DFT results

| crystal | symmetry | case | theory | electron work function [eV] |
|---|---|---|---|---|
| (100) monoclinic ThCoGa surface | C2/m, monoclinic | no spin | DFT (r2SCAN) | 3.5 |
| (010) orthorhombic CoTaTe<sub>2</sub> surface | Pmna, orthorhombic | - | r2SCAN+rVV10 | 4.4 |
| (118) tetragonal ScPt<sub>2</sub> surface | I4<sub>1</sub>/amd, tetragonal | - | DFT (r2SCAN) | 4.4 |
| Pt3Te8 | R-3 | (10-11) surface | RPBE | 4.5 |
| (10-11) rhombohedral Sc<sub>3</sub>Ni<sub>7</sub>B<sub>2</sub> surface | R-3m, rhombohedral | no spin | DFT (r2SCAN) | 3.4 |
| (010) orthorhombic NbWB surface | Cmcm, orthorhombic | - | DFT (r2SCAN) | 5.1 |
| (210) cubic K<sub>2</sub>Pd<sub>6</sub>Si surface | Fm-3m, cubic | - | DFT (r2SCAN) | 3.0 |
| (102) MnP-type PdSn surface | - | - | DFT (r2SCAN) | 4.4 |
| NdNi2Ge2 | I4/mmm | (105) surface, no spin | DFT (r2SCAN) | 3.7 |
| (411) tetragonal Ti<sub>4</sub>WGe<sub>3</sub> surface | I4/mcm, tetragonal | - | DFT (r2SCAN) | 4.0 |
| (110) cubic VFeBi surface | F-43m, cubic | - | DFT (r2SCAN) | 4.3 |
| NiPtGe | P4/nmm | (001) surface, no spin | DFT (r2SCAN) | 4.7 |
| (131) monoclinic Ta<sub>6</sub>C<sub>5</sub> surface | C2/m, monoclinic | - | DFT (r2SCAN) | 3.6 |
| (10-2) monoclinic ScTi<sub>5</sub>N<sub>4</sub> surface | C2/m, monoclinic | - | DFT (r2SCAN) | 3.2 |
| (150) orthorhombic Hf<sub>2</sub>ZrAlN surface | Cmcm, orthorhombic | - | DFT (r2SCAN) | 3.5 |
| (113) orthorhombic Ti<sub>2</sub>TaSiB<sub>2</sub> surface | Cmcm, orthorhombic | - | DFT (r2SCAN) | 4.3 |